Simulation summary

crystal & symmetry & system & method & remark & result \\
\hline
TiN(111)/orthorhombic Hf0.5Zr0.5O2/TiN(111) stack & - & O atom (bonded to 2 Hf at 2.03 to 2.05 Å and 1 Zr at 2.23 Å; 2.8 Å from the defect's centre; 4.2 Å into the orthorhombic Hf0.5Zr0.5O2 from the electrode's outer plane that the polarization points towards) at Al on Zr's site (2.8 Å into the orthorhombic Hf0.5Zr0.5O2 from the electrode's outer plane that the polarization points towards) in a stack & LAK ΔSCF on r²SCAN geometries & atoms' shifts narrowly missed their lab check; one small model of the interface; the stack's own moments are left out; the oxide's binding energies are probably too high & Fermi-level-referenced O 1s binding energy (calibrated with one measured line) 531.13 eV \\
carborundum & P63mc & interstitial He at the Si core of the basal 90° Shockley partial, 4H polytype, Burgers vector 1/3⟨1-100⟩, line along ⟨11-20⟩, glide plane (0001), core structure: glide set, with the double-period reconstruction, one defect per 12.3 Å of line & dielectric-dependent r²SCAN hybrid on r²SCAN geometries & the same calculation in r2SCAN missed its lab check in Si & binding energy to the dislocation in charge state 0 (positive = attractive) 0.59 eV \\
monoclinic hafnium(IV) oxide & P21/c & Sc–F defect pair (ScHf–FO), most favourable atomic arrangement for each defect charge & HSEsol & the supercell may bias an open shell's anisotropy; not checked against measurements & linear strain dependence of the formation energy under in-plane biaxial tension on (001), defect charge -1, Fermi level pinned at the valence band edge -29 meV/%; strain coefficient of the formation energy for uniaxial stress along [100], tension positive, charge state q = -1, EF = VBM -84 meV/% \\
reaction HCOOH* → HCO* + OH* on Ir(111) precovered with 1.2 (EtCp) per nm² & - & 1.61 nm² of surface per periodic cell & r²SCAN+rVV10//rev-vdW-DF2 & the same calculation in rev-vdW-DF2 missed its lab check on clean surfaces' barriers & reaction barrier measured from the adsorbed reactant 0.20 eV; reverse activation barrier from the separately adsorbed products 0.26 eV \\
Co_4 on clean AlN(10-10) & - & lowest total energy among the structures sampled, no cluster-surface reaction & rev-vdW-DF2 & the same calculation in r2SCAN+rVV10 missed its lab check & energy released per atom when isolated adatoms aggregate into the cluster (positive if exothermic) 0.77 eV; E_(N−1) + E1 − EN (adsorbed clusters and isolated adatom) 0.57 eV; ΔE per atom relative to bulk metal 1.59 eV; Eb = (E_slab + n E_atom − E_cluster/slab)/n 3.58 eV; E_frag (2 + 2 atoms, fragments adsorbed) 1.31 eV \\
Si2Cl6 decomposition (Si2Cl6* → 2 SiCl3*) on Si-terminated NbSi2(10-12) predosed with 3.3 N(CH3)2 per nm² & - & 1.53 nm² of surface per periodic cell & RPBE//rev-vdW-DF2 & the surface itself rearranges; the layer rearranges into a higher form than its reference, and a lower one may exist; the search may have missed a lower arrangement of the layer; a lower path, on which other bonds change too, may exist; the clean surface's value is doubtful; only an estimate, as no saddle converged; it binds differently on the clean surface & TS energy shift, covered minus clean surface, gas-referenced 3.28 eV \\
hydroxylated α-cristobalite SiO2(101) (single silanols, 4.9 OH/nm²) & - & reaction Ta-O-H* + SiH3(NiPr2) → Ta-O-SiH3* + HNiPr2 (next cycle's ligand exchange; following O-H* + TaCl5 → O-TaCl4* + HCl and then O-TaCl4* + H2O → O-TaCl3(OH)* + HCl and then O-TaCl3(OH)* + H2O → O-TaCl2(OH)2* + HCl and then O-TaCl2(OH)2* + H2O → O-TaCl(OH)3* + HCl and then O-TaCl(OH)3* + H2O → O-Ta(OH)4* + HCl; the grafted Ta is bonded to one O and one OH of the surface), calculated in a cell of 1.63 square nanometers & HSE06-D3(BJ)//r²SCAN+rVV10 & r2SCAN+rVV10 missed its lab check on barriers; a barrierless path may exist; a higher saddle may lie on the way; the saddle covers only a later part of the step; the saddle covers only part of the step & E(TS) − E(adsorbed products) 0.41 eV \\
reactant complex of the gas-phase protolysis Al(CH3CH(CH3)O)(CH3O)(CH3) + CH3OH → Al(CH3CH(CH3)O)(CH3O)2 + CH4 & - & total electron spin 0 & PW6B95-D3(BJ)//ωB97X-D3(BJ) & not checked against measurements & 298 K enthalpy referenced to the isolated reactants -87.7 kJ mol⁻¹ \\
reaction Ru(cymene)(chd)* + O* → Ru(chd)* + cyclo[C(CH(CH3)2)CHCHC(CH3)(O)CHCH]* on Ru(10-15) precovered with 5.9 O per nm² & - & 1.69 nm² cell, chd: 1,3-cyclohexadiene, cymene: p-cymene & harmonic transition-state theory on rev-vdW-DF2 & this method missed its lab check on clean surfaces' barriers; the layer rearranges into a higher form than its reference, and a lower one may exist; an adsorbate's ring lies on the surface, and has nearly left its metal; an adsorbed state may be short-lived; it may split as it lands; the search may have missed a lower arrangement of the layer; an earlier saddle may be higher; may be too fast, as any rise to the separated fragments isn't counted & log10 of the site-normalized forward rate constant in s⁻¹ at unit coverages, 200 °C -9.4; log10 of the site-normalized forward rate constant in s⁻¹ at unit coverages, 300 °C -5.5; log10 of the site-normalized forward rate constant in s⁻¹ at unit coverages, 400 °C -2.8 \\
reaction Zr(CH3O)(MeCp)2(CH2)* → Zr(CH3O)(MeCp)2* + CH2* on Al-terminated D023-ZrAl3(110) & - & - & RPBE//rev-vdW-DF2 & this method puts whole depositions too far uphill & ΔEr (each adsorbed species calculated separately) -0.41 eV \\
Ga–O bond scission in Ga(OH)2(H2O)–OZn(OH)(H2O)2 (cluster model of In-, Ga-, Zn- or Sn-based oxides like IGZO or ITO) by H3PO4 in water & - & 3 additional explicit water molecules, 1 M etchant, direct pathway without adduct formation & ωB97M-V/SMD//B3LYP-D4 & this method missed its lab check; the change with temperature is unreliable; another path, with a much lower barrier, may be taken instead; the metal has fewer neighbors than in many solids, so may react far more easily than its film; the metal may hold too few waters; ωB97M-V's barriers on metals are below measured ones; forms with a further bridge, which can be much lower, were left out & Gibbs free energy barrier at 80 °C (largest rise from the reactants or any preceding minimum) 39.9 kJ mol⁻¹; lg(k/s⁻¹) per bond from Eyring theory at 80 °C and c(etchant) = 1 mol/L 7.0; Gibbs free energy barrier at 160 °C (largest rise from the reactants or any preceding minimum) 40.5 kJ mol⁻¹; lg(k/s⁻¹) per bond from Eyring theory at 160 °C and c(etchant) = 1 mol/L 8.1 \\
trinickel aluminide & Pm-3m & antisite disorder, long-range order 0.74, with 1 for full order and 0 for random, initialized ferromagnetically, frozen ions, averaged over directions, 1/ρ = 1/ρ↑ + 1/ρ↓ & r²SCAN + Kubo-Greenwood on PBEsol geometries & not checked against measurements; the extrapolation to zero broadening is over 20% unsure; spin mixing could raise it; spin-orbit coupling, which is left out, would probably raise it; functionals differ widely on it; any ferromagnetism of this host is weak, and may not be real; this functional tends to overestimate metals' moments & ρ0 53.4 micro-ohm cm \\
amorphous In-Ga-Zn oxide (In:Ga:Zn = 5:1:6) & - & O atom (bonded to 1 In and 3 Zn; 3.24 Å from the defect) at an O vacancy holding two H (charge 0; as two H on metals; the missing O was bonded to 1 In and 2 Zn; nearest metals Zn at 1.9 Å, In at 2.1 Å, Zn at 2.1 Å, Zn at 2.8 Å and Zn at 3.0 Å) & r2SCAN & not checked against measurements; a learned potential made the glass; includes a lasting rearrangement of the glass; with the core hole its sign may differ & O 1s binding energy shift in the initial-state approximation, relative to the O mean in the pristine film -0.07 eV; initial-state O 1s core-level shift (CLS) from the same atom's binding energy in the pristine structure 0.15 eV \\
aqueous ligand substitution ([Au(NO3)(H2O)] + NO3⁻ = [Au(NO3)2]⁻ + H2O) & - & ligand, in any protonation state: nitrate & r²SCAN-D4/SMD//B3LYP-D4 with no outer waters & the same calculation in ωB97M-V/SMD missed its lab check; the method's mean absolute error on like measurements is 10.1 log units & log stability constant (log₁₀ K) at 25 °C 2.8 \\
NiSi(010) (Pnma, b < a and b < c) with 7.1 S atoms per nm² adsorbed on the clean surface & - & simulation cell with a 1.13 nm² cross-section parallel to the surface & rev-vdW-DF2//r²SCAN+rVV10 & a rebuilt layer, which a real surface needn't reach; the starting surface has a lower form & E_vac − EF 5.15 eV; modification-induced work function change, ΔΦ 0.28 eV \\
vacuum-separated HfO2 (001) slab containing 6 cation planes and constructed from the antipolar orthorhombic structure (space group Pbca) & - & 10.0 × 5.2 × 5.0 Å indexing cell, bare, 1 Hf replaced by Si per 52 Å² cell, dopants in the middle layers & r²SCAN+rVV10 & not checked against measurements & dopant-induced mean bond-vector change of cation layer 1 (counted from each surface and averaged over both faces) 0.04 Å; dopant-induced mean bond-vector change of cation layer 2 (counted from each surface and averaged over both faces) 0.10 Å; dopant-induced mean bond-vector change of cation layer 3 (counted from each surface and averaged over both faces) 0.20 Å \\